Na2IrF6 [#136] by r²SCAN shifted to the HSE06 gap → theoretical blueshift of the absorption onset from the bandgap 0.11 eV, direct absorption onset at α = 10 μm⁻¹ 5.70 eV, linear absorption coefficient (direct transitions, 589 nm) 0.042 per μm, ideal solar cell efficiency η (thickness L = 0.5 μm, direct absorption) 5.6 %
Sc4FeAl [#15] by DFT (r2SCAN) → n(Sc 3d) per atom summed over filled states 1.8, Sc 3d-band center vs. EF (occupied states) -1.30 eV, n(Fe 3d) per atom summed over filled states 6.9, Fe 3d-band center vs. EF (occupied states) -2.24 eV, n(Al 3p) per atom summed over filled states 2.9, Al 3p-band center vs. EF (occupied states) -1.78 eV